Computed values

| Crystal | Symmetry | Functional | Mean bond length at the Nb site for 6-fold coordination [Å] |
|---|---|---|---|
| ZrNb2MoS8 | Cm, no. 8 | r2SCAN+D3(BJ) | 2.470 |